Formula & Symmetry & Case & Method & Remark & ΔE$_f$ [eV] \\
\hline
Ir3 La2 Ni1 P4 & P$\bar{4}$m2 & $\mathrm{V_{La}}^{0}$ defect, 40-atom supercell, elemental reference states & optB88-vdW & doubtful: it includes the strain energy of another functional's geometry & 4.8 \\